Calculated properties

Mg3Au2Zn2 (space group Cmmm), (110) surface, 11.9 Å film by r2SCAN → vacuum work function 4.35 eV
Sr₂Mg₂SiGe (space group P4mm), neutral magnesium-on-germanium antisite defect (MgGe), 24-atom supercell by MVS → density of states within about 0.4 eV of the Fermi energy 0.214 states/eV per atom
Sr₂Pd₃InGe₄ (strontium palladium indium germanide) (space group C222), silicon-for-germanium substitution (SiGe) (site 2 of 3), site fraction 1/12 by r2SCAN → cell parameter a 6.168 Å, lattice constant b 6.195 Å, c 10.77 Å, mean dopant–neighbour distance over the 4 closest atoms 2.455 Å, relative change in volume per atom -0.550 %
LaRuZn (space group P-62m), (10-10) surface, 12.0 Å film by r2SCAN → density of states within about 0.2 eV of the Fermi energy 0.508 states/eV per atom
Pd₅SnSe₂ (palladium tin selenide), neutral missing selenium atom (VSe) in a sheet, 32-atom supercell by r2SCAN → vacuum work function 5.11 eV
Rb₂LaOsO₆ (rubidium lanthanum osmium oxide) (space group Fm3̄m), scandium-for-lanthanum substitution (ScLa), site fraction 1/4 by r2SCAN → density of states within about 0.4 eV of the Fermi energy 0.477 states/eV per atom
intermetallic TiNiCuZn (space group F4̄3m), platinum-for-copper substitution (PtCu), site fraction 1/8 by r2SCAN → ΔE_sub -1.52 eV
Ca₈As₅Se (space group I4̄), neutral carbon at an interstitial site (Cᵢ), 28-atom supercell by HSE06 → density of states within about 0.4 eV of the Fermi energy 0.083 states/eV per atom